Task: estimate the r²SCAN result for orthorhombic ZnSb.
Answer: magnetic moment per atom 0.00 μB per atom

Task: estimate the r²SCAN result for Au3Sb (Pmmn).
Answer: magnetic moment per atom 0.00 μB per atom

Task: estimate the r²SCAN result for MgGaAlTe4 (I-4).
Answer: magnetic moment per atom 0.00 μB per atom

Task: estimate the r²SCAN result for IrSrO3 (Cmcm, #63).
Answer: magnetic moment per atom 0.00 μB per atom

Task: estimate the r²SCAN result for Ir2Ni3 (C2/m, #12) (remark: the magnetic order is undecided).
Answer: magnetic moment per atom 0.18 μB per atom

Q: What does r²SCAN give for Pd72MgSi23 (P1, #1)?
A: The magnetic moment per atom is 0.00 μB per atom.

Q: What does r2SCAN+D4 give for AgTe5 (P-1)?
A: The magnetic moment per atom is 0.00 μB per atom.

Q: What does r²SCAN give for Heusler Au2ZrIn (Fm-3m)?
A: The magnetic moment per atom is 0.00 μB per atom.

Task: estimate the r²SCAN result for PaScTc2 (Fm-3m).
Answer: magnetic moment per atom 0.00 μB per atom

Q: What does r2SCAN+rVV10 give for HgSbAs (R3m)?
A: The magnetic moment per atom is 0.00 μB per atom.

Task: estimate the r²SCAN result for Cu2BaGeSe4 (P3121, #152).
Answer: magnetic moment per atom 0.00 μB per atom

Task: estimate the r²SCAN result for TlCd2Pd5 (I4/mmm, #139).
Answer: magnetic moment per atom 0.00 μB per atom